At the DFT (PBEsol) level, BaSr₂CaO₄ (Cmmm, orthorhombic) shows an effective mass of electrons of 0.53 mₑ. At the r2SCAN meta-GGA level, CuBC4N4 (P-43m) shows an ε(0) of 3.3.